Calculated properties

At the DFT (PBEsol) level, random substitution of nickel by molybdenum in nickel monosilicide (NiSi) (Pnma, orthorhombic) (12.0 defects per 100 lattice sites, i.e. 24% of the Ni sublattice) (remark: a cell changed shape, which a film might not allow) shows a typical distance from Mo to the nearest Mo of 2.69 Å, a typical distance from Mo to the nearest Ni of 2.73 Å, a typical distance from Mo to the nearest Si of 2.43 Å, a typical distance from Ni to the nearest Ni of 2.69 Å, a typical distance from Ni to the nearest Si of 2.29 Å and a typical distance from Si to the nearest Si of 2.57 Å.
According to DD-PBE0 on HSE06 geometries, Ti on Al's site next to Zr on Al's site in wurtzite AlN (P63mc) (charge 0, spin 1, about Cs symmetry, nucleus: Al with 4 N at 1.88 to 1.91 Å, 3.02 Å from the atom with the most spin, mean of 2 alike) (remark: the ground state is unsure) has a quadrupole coupling eQVzz/h of ²⁷Al of -1.91 MHz and a net spin on the atom (in its Voronoi cell) of 0.003 electrons.
According to transition-state theory on r²SCAN+rVV10 with PBEsol's prefactor, a single Mn adatom at a densely packed step edge of Rh(100) (remark: this method missed its lab check on barriers; the program warned about an electronic state; the slab's magnetism may be an artefact) has a rate per path of hopping along the step's foot (25 °C) of 58000 s⁻¹, a rate per path of hopping along the step's foot (100 °C) of 2.2e+06 s⁻¹, a rate per path of hopping along the step's foot (250 °C) of 1.4e+08 s⁻¹ and a rate per path of hopping along the step's foot (400 °C) of 1.4e+09 s⁻¹.
At the PBEsol on HSE06 geometries level, the ($\mathrm{Hf_{Si}}$–$\mathrm{C_{Si}}$) defect complex in beta-silicon nitride (charge -1, spin 1/2, about Cs symmetry, nucleus: N with 1 C at 1.46 Å and 2 Si at 1.74 to 1.78 Å, 1.46 Å from the atom with the most spin, mean of 2 alike) shows an isotropic ¹⁴N hyperfine coupling a of 2.45 MHz, an axial ¹⁴N hyperfine coupling b (A∥ = a + 2b) of 2.95 MHz and a net spin on the atom (in its Voronoi cell) of 0.068 electrons.
According to RPBE//rev-vdW-DF2, NH$_3$* → NH$_2$* + H*, Al/Cu-terminated η2-CuAl(001), axes b < c < a (remark: not checked against measurements) has a reaction energy (each species adsorbed separately) of -0.24 eV.
At the rev-vdW-DF2 level, the band of the umbrella of CH3 bonded to Pt (the lower in wavenumber of 2 such; 2 modes per cell) at the reacting site after the step Pt(MeCp)Me3 → C9H15Pt* + H* (Pt(MeCp)Me3 dissociates at a C-H bond of the ring's methyl) on O/Ru(0001) at θ = 1/4 ML, hcp hollow sites, (2×2) (1.0 nm² supercell) (remark: not checked against measurements; the product may have lower forms) shows an infrared intensity (per cell, field normal to the surface) of 3.9 km/mol.
At the RPBE on r²SCAN geometries level, vacancy-mediated migration of Hf in iridium monosilicide (IrSi) (Pnma, orthorhombic) (Ir-site species + V_Ir pair, cell setting with b < a < c) (remark: not checked against measurements) shows a solute-vacancy binding energy (positive if they attract) of 0.33 eV.
At the r²SCAN+rVV10//rev-vdW-DF2 level, the reaction N2O* → N2* + O* on Mo(110) precovered with 8.9 Cl per nm² (1.12 nm² cell) (remark: the same calculation in rev-vdW-DF2 missed its lab check on clean surfaces' barriers; the barrier may be far too high, as the path may not begin at the reactant's lowest pose; the layer rearranges into a higher form than its reference, and a lower one may exist) shows an energy of the transition state relative to the gas-phase reactant of -0.79 eV.